Calculated properties

LDA gives ordered BaZr0.5Ti0.5O3 in Fm-3m a volume per atom of 13.2 Å3/atom.
PBE+D3(BJ) predicts that ordered W0.5Mo0.5S2 in P-6m2 (under an applied pressure of 1 GPa) (remark: without LO-TO splitting) has a maximum zone-center phonon frequency (no LO-TO splitting) of 470 cm⁻¹.
PET-OMat-S (machine-learned potential) predicts that PtNi3Ge4 in Pm has a K0 of 132 GPa.
r²SCAN gives Sr2BiNbO6 in I4/m a volume per atom of 14.8 Å3/atom.
PBE+D3(BJ) gives NbWS2Se2 in P-6m2 (biaxially strained by +1% in the (0001) plane) a D(E) averaged from about 0.2 eV below to about 0.2 eV above EF of 0.451 states/eV per atom, an E(ε) − E(0) of 2.479 meV/atom and a half-trace of the in-plane stress tensor (compression negative) of 2.258 GPa.
GGA-PBEsol gives Ca3Cd3Sb4 in P-42m (at 6 GPa) a unit cell dimension a of 6.709 Å, a c of 6.533 Å, a volumetric mass density of 5.334 g/cm³, an average nearest-neighbor distance of 2.845 Å and an avg. NN distance at the Ca site (4 neighbors) of 2.953 Å.
GGA-PBEsol gives pyrochlore cadmium pyroantimonate a volumetric mass density of 7.002 g/cm³, an average nearest-neighbor distance of 2.051 Å and an avg. NN distance at the Sb site (6 neighbors) of 1.982 Å.
LDA gives VSnAs2Cl2 in P2/m (under an applied pressure of 1.5 GPa) a D(E) averaged from about 0.2 eV below to about 0.2 eV above EF of 0.569 states/eV per atom, a spin polarization around the Fermi energy of 27.47 % and a maximum local spin moment of 0.449 Bohr magnetons.